- tetragonal Ti₂SnO₆ (P4₂/mnm, no. 136): r2SCANh electronic dielectric constant 5.39, lowest Γ-point optical vibrational wavenumber -53 cm-1, highest optical phonon frequency for q → 0 including the nonanalytic term 811 cm-1
- tetragonal Cu₄Au₅ (I4/mmm, no. 139): the Boltzmann equation for a metal (on r2SCAN's electron-phonon coupling, with PBEsol's spin-orbit correction) 300 K mean free path of conduction electrons 19.9 nm, intrinsic (phonon-limited) resistivity ρ at 300 K 6.01 μΩ-cm, electrical resistivity of a square nanowire 8 nm wide at 300 K (r2SCAN, with any SOC correction) 20.8 μΩ-cm, Drude momentum relaxation time of electrons at 300 K in r2SCAN, with any spin-orbit coupling correction included 18.8 fs, ρ_max/ρ_min over directions (r2SCAN, SOC-corrected where applicable) 1.03, electrical resistivity due to phonon scattering at 300 K in the direction of highest conductivity (r²SCAN plus any spin-orbit coupling correction) 5.88 μΩ-cm
- AgGaSeS (Cc): r2SCAN+rVV10 shear modulus 17 GPa, tensile modulus 46 GPa
- gallium arsenide: G0W0@r2SCAN, with spin-orbit coupling where it matters, at 300 K p-type DOS effective mass m_d* at the G₀W₀ level 0.62 mₑ
- hexagonal BaTaS₃ (P6₃/mmc, no. 194), (112̄0) face: r²SCAN γ_surf 0.36 J/m2
- A15 Zr3Au (Pm-3n), (310) surface: r2SCAN+rVV10 work function Φ 3.71 eV
- tetragonal Ag₂BeSiTe₄ (I4̄, no. 82), gap: HSE06, wavelength: 589, thickness: 500: r2SCAN with independent particles and HSE06's gap variation of the optical absorption onset with polarisation 0.20 eV, linear absorption coefficient at a wavelength of 589 nm 0.75 per μm, theoretical maximum solar cell efficiency for a film 500 nm thick 16.8 %, IPA optical dielectric constant 8.55
- tetragonal Cu₂PS₄ (I4̄2m, no. 121): r²SCAN ρ_calc 3.49 g/cm3, E_compound − E_competing phases -3 meV/atom, E_coh per atom 3.61 eV atom⁻¹, DOS(E_F) 0.69 per eV per atom